Gd2Y2O4TeF2 (I4/mmm) (gap: HSE06, wavelength: 193, period: 100, width: 30, height: 150) was studied in r2SCAN with the gap of HSE06, with independent particles, where its film refractive index at 193 nm equals 2.29 and its film extinction coefficient at 193 nm equals 1.27.
lithium orthothiophosphate (I-42m) (gap: HSE06, wavelength: 193, period: 100, width: 30, height: 150) was studied in r2SCAN with the gap of HSE06, with independent particles, where its film refractive index at 193 nm equals 2.52 and its film extinction coefficient at 193 nm equals 1.34.
chalcopyrite copper aluminum sulfide (gap: HSE06, wavelength: 193, period: 100, width: 30, height: 150) was studied in r2SCAN with the gap of HSE06, with independent particles, where its film refractive index at 193 nm equals 2.32 and its film extinction coefficient at 193 nm equals 1.08.
Within r2SCAN with the gap of HSE06, with independent particles, Mg3HfTaN5 (P-1) (gap: HSE06, wavelength: 193, period: 100, width: 30, height: 150) is found to have a film refractive index at 193 nm of 2.38 and a film extinction coefficient at 193 nm of 1.16.
Within r2SCAN+rVV10 with the gap of G₀W₀@r2SCAN, with independent particles, InSb3O6 (P2_1/c) (gap: G0W0, wavelength: 193, period: 100, width: 30, height: 150) is found to have a film refractive index at 193 nm of 2.45 and a film extinction coefficient at 193 nm of 0.93.